Calculated properties

Task: estimate the GGA-PBEsol result for PuO (space group #166) (uniaxial strain ∥ [1-100]: +2.4%, transverse dimensions constant).
Answer: nearest-neighbor distance averaged over all atoms 2.425 Å, minimum first-shell distance around O 2.425 Å and maximum first-shell O–neighbour separation r_max 2.453 Å

Q: What does r2SCAN meta-GGA give for TcPdO4 (space group #14) (in the MnPdO4 lattice)?
A: The nearest-neighbor distance averaged over all atoms is 1.888 Å and the mean bond length between the Tc site and its 6 nearest neighbours is 1.903 Å.

Task: estimate the r2SCAN meta-GGA result for CaZn3In (space group #107) (+2% biaxial strain parallel to (100), zero out-of-plane strain).
Answer: nearest-neighbor distance averaged over all atoms 2.722 Å, minimum first-shell distance around Zn 2.547 Å and maximum first-shell Zn–neighbour separation r_max 3.092 Å

Q: What does r2SCAN meta-GGA give for LaSn (space group #63) (sheared by +3% between the [100] and [010] axes)?
A: The nearest-neighbor distance averaged over all atoms is 3.187 Å, the minimum first-shell distance around La is 3.331 Å and the maximum first-shell La–neighbour separation r_max is 3.641 Å.

Task: estimate the r2SCAN meta-GGA result for In2PbC (space group #194) (in the In2SnC lattice).
Answer: nearest-neighbor distance averaged over all atoms 2.578 Å and mean bond length between the Pb site and its 12 nearest neighbours 3.368 Å

Q: What does GGA-PBEsol give for IrPt (space group I41/amd) (on the lattice of IrCo)?
A: The nearest-neighbor distance averaged over all atoms is 2.561 Å and the mean bond length between the Pt site and its 12 nearest neighbours is 2.582 Å.

Task: estimate the HSE06 hybrid DFT result for RbPbBi (space group #186) (+3% biaxial strain parallel to (11-20), zero out-of-plane strain).
Answer: nearest-neighbor distance averaged over all atoms 3.326 Å, minimum first-shell distance around Bi 3.103 Å and maximum first-shell Bi–neighbour separation r_max 3.134 Å

Q: What does r2SCAN meta-GGA give for a free-standing 2D crystal of Ta2MoS6?
A: The nearest-neighbor distance averaged over all atoms is 2.436 Å, the vertical distance between the top and bottom atoms is 3.087 Å, the unit cell dimension a is 5.709 Å and the mean bond length between the Ta site and its 6 nearest neighbours is 2.461 Å.